Calculated properties

Calculations on the recoil ejection of O from the surface of initially clean Cu(111) with 4.6 O atoms added per nm² (topmost O, bonded to 3 Cu atoms of the slab, initial velocity along the outward normal, 0.66 nm² supercell, T = 0 K) with r2SCAN molecular dynamics (remark: this method missed its lab check on differences between elements' cohesive energies; from the kinematics of one elastic head-on hit from behind, so not a sputtering threshold) yield a minimum He ion energy needed to transfer the threshold recoil energy of 7.80 eV, a minimum Ne ion energy needed to transfer the threshold recoil energy of 5.06 eV, a minimum Ar ion energy needed to transfer the threshold recoil energy of 6.12 eV, a minimum Kr ion energy needed to transfer the threshold recoil energy of 9.28 eV, a minimum Xe ion energy needed to transfer the threshold recoil energy of 12.9 eV and an electron energy E_e required to produce the threshold recoil in a head-on elastic collision of 35.2 keV.
With TASK on r2SCAN geometries, we obtain for F-43m AlSb containing 2.7×10²⁰ cm⁻³ of O_Sb defects (1.56% of Sb sites) (periodic array of neutral dopants, undoped r2SCAN+rVV10 lattice, site symmetry 3m, no SOC) (remark: not checked against measurements) a CBM weight on O of 0.3 % and a difference in conduction band edge energy between spin channels (minority minus majority) of 0.030 eV.
Calculations on a self-supporting film (orientation (110), thickness 1.17 nm) of Nb in Im-3m (5 atomic layers thick, top surface covered by an ordered nitrogen overlayer at 6.4 atoms nm⁻², T = 300 K, current ∥ [001]) with r2SCAN meta-GGA (remark: not checked against measurements; magnetic here, unlike the bulk, perhaps spuriously; functionals differ widely on its moments) yield a ballistic-limit G/W of 18.3 G₀/nm, a ballistic electrical conductance divided by cross-section area of 1.21 ×10¹⁵ S/m², a specific ballistic conductance (G/A) divided by its bulk value of 0.635, a σ/σ_bulk (same constant τ) of 0.504, a majority-spin fraction of the ballistic conductance of 52 % and a ballistic conductance normalised by that of the bare film for the same transport direction of 0.739.
Calculations on the reaction Ti(CH3)2Cp2* → Ti(CH3)2(Cp)* + (Cp)* on Si-terminated C54-TiSi2(111) precovered with 5.5 I per nm² (1.82 nm² of surface per periodic cell) with r2SCAN+rVV10//rev-vdW-DF2 (remark: the same calculation in rev-vdW-DF2 missed its lab check on clean surfaces' barriers; the surface itself rearranges; DFT didn't follow the whole path) yield a barrier height from the adsorbed reactant to the transition state of 1.38 eV.
With LC-ωPBE-D3(BJ)/SMD//B3LYP-D4, we obtain for the aqueous oxidation of the Si-P bond of SiH2(OH)-PH2 (a cluster model of phosphorus-doped silicon) by H2O2 with HF (3 extra explicit H2O, preassociated etchant at 1 mol/L, multistep oxidation) (remark: this method missed its lab check) a largest free energy barrier at 25 °C measured from the reactants or any preceding minimum of 112.4 kJ/mol and a log10 of the Eyring rate constant per bond (s⁻¹) at 25 °C and 1 M preassociated etchant of -6.9.
Calculations on WCl6 on Si(100)-(2×1) bearing an OH–H pair on every dimer in the same-side (non-alternating) arrangement along the row (coverage 0.85 per nm², reacted: WHCl6 (with H from the surface, on Si)) with rev-vdW-DF2//r2SCAN+rVV10 (remark: not checked against measurements; the surface is metastable, as it has a lower form; other products may be lower) yield an E_ads for reactive adsorption from the gas phase (negative if exothermic) of -0.75 eV.
Calculations on a nearest-neighbor F_O–N_O pair in zircon-type HfSiO4 (lowest formation energy configuration for each q) with DD-r2SCAN (remark: the pair may not be bound; its two charges lie on unlike sites or axes; not checked against measurements) yield a charge-state transition level (+2/+1) referenced to the VBM of 1.49 eV, a shift per unit pressure of the (+2/+1) defect level measured from the valence band edge, E_T − E_V of 3 meV/GPa and a pressure coefficient of the energy separation from the (+2/+1) level up to the CBM of 21 meV/GPa.
Calculations on a nearest-neighbor N_O–Y_Hf pair in ZrHfO4 in Pc (polar orthorhombic phase, Hf and Zr in alternate (001) planes, charge 0, on the O site with 2 Zr at 2.04 to 2.16 Å and 1 Hf at 2.13 Å, atom: Zr with 6 O at 2.06 to 2.25 Å and 1 N at 2.15 Å, 2.2 Å from the defect) with r2SCAN ΔSCF (remark: such values missed their lab check, which had only other elements) yield a Zr 3d BE shift vs. pristine crystal of -0.34 eV, an initial-state term of ΔE_B(Zr 3d) (defective minus perfect crystal) of -0.30 eV and a final-state term of the Zr 3d CLS (referenced to the defect-free bulk) of -0.04 eV.
Calculations on B on Si's site next to B on Si's site in Si2N2O in Cmc21 (charge -1, spin 1/2, about C1 symmetry, nucleus: B with 1 O at 1.46 Å and 3 N at 1.55 to 1.68 Å, part of the defect, 1.68 Å from the atom with the most spin) with r2SCAN on HSE06 geometries yield a C_Q(¹¹B) of 0.74 MHz and a net unpaired spin inside the atomic Voronoi polyhedron of -0.014 electrons.
With HSE06 hybrid DFT, we obtain for the point defect S_O in B4 ZnO (lowest formation energy configuration for each q) (remark: not checked against measurements) a defect relaxation volume for q = 0 of 12.3 Å3, a rate of change of formation energy with (001) in-plane biaxial tensile strain at charge 0 of -111 meV/% and a formation energy change per unit tensile strain under [100] uniaxial stress, defect charge 0 of -31 meV/%.
With ωB97M-V with measured sublimation enthalpies, we obtain for the reaction Rh(C2H4)2Cp(g) + 5/2 N2H4(g) → Rh(s) + 2 C2H4(g) + 5 HCN(g) + 5 H2(g) (remark: this method missed its lab check) a ΔH(298 K) of reaction of 3.40 eV.
Calculations on a nearest-neighbor Hf_Al–Zn_Al pair in α-Al2O3 (charge -1, spin 1/2, about C1 symmetry, nucleus: Al with 6 O at 1.81 to 2.00 Å, 3.27 Å from the atom with the most spin) with DD-PBE0 on HSE06 geometries (remark: the isotropic part lacks core polarization) yield a ²⁷Al isotropic hyperfine coupling constant of 13.6 MHz and a ²⁷Al dipolar hyperfine coupling b (A_∥ = a_iso + 2b) of 0.70 MHz.